Simulation summary

## CrMn3Ni2 (space group Amm2), +2.4% biaxial strain in the (001) plane
WC results
volume: 10.8 Å³ per atom

## Co3Mo4Ni3 (space group P3m1)
DFT (PBEsol) results
density: 9.694 g/cm³
mean distance to the nearest neighbour: 2.499 Å
lattice constant a: 2.636 Å
lattice constant c: 20.96 Å
mean distance from the Co site to its 12 nearest neighbours: 2.557 Å

## Zn2SiSe4 (space group Fd-3m)
WC results
volume: 20.8 Å³ per atom

## Ba2O6RuTi (space group I4/mmm)
DFT (PBEsol) results
volume: 12.5 Å³ per atom

## titanium(II) oxide (space group P-62m)
GFN1-xTB (tight binding) results
bulk modulus: 166 GPa

## CdS4SiTl2 (space group I-42m), in the Tl2CdGeS4 lattice
r2SCAN meta-GGA results
elastic Debye temperature: 165.8 K

## S3Se3TiZr2 (space group R3)
r2SCAN+D3(BJ) results
hole mass (harmonic mean over directions): 0.281 m_e

## FeCo3Pd4Ni6 (space group Pm)
HSE06 hybrid DFT results
remark: doubtful: the cell isn't fully relaxed
volume: 12.9 Å³ per atom

## YZnPSe (space group R-3m), on the lattice of YZnPS
HSE06+D3 results
mean distance to the nearest neighbour: 2.562 Å
mean distance from the Se site to its 3 nearest neighbours: 2.703 Å

## Ti3Pt4Bi4 (space group I-42m), +2% biaxial strain in the (100) plane
HSE06 hybrid DFT results
lattice constant c: 12.60 Å
density: 11.63 g/cm³
mean distance to the nearest neighbour: 2.675 Å
shortest distance from Pt to its first shell of neighbours: 2.611 Å
longest distance from Pt to its first shell of neighbours: 2.792 Å
strain normal to the (100) plane: -2.356 %

## Fe3Ir (space group P6_3/mmc), +1.5% isotropic strain within the (0001) plane
vdW-DF-cx results
density of states within about 0.2 eV of the Fermi level: 1.244 states/eV per atom

## C3N3Nb2W4 (space group P3m1)
DFT-LDA results
density of states within about 0.4 eV of the Fermi level: 0.274 states/eV per atom